First-principles data

- ZrSi2 [Cmcm, No. 63], F substituting for Si in an off-center position, 4c Si position, closest atom Si at 2.60 Å: RPBE (remark: not checked against measurements) E_f − E_f,min for F sites, Zr-rich limit bounded by zero native defect formation energy 0.02 eV, defect formation energy relative to the lowest-energy F site, with chemical potentials halfway between their extremes 0.02 eV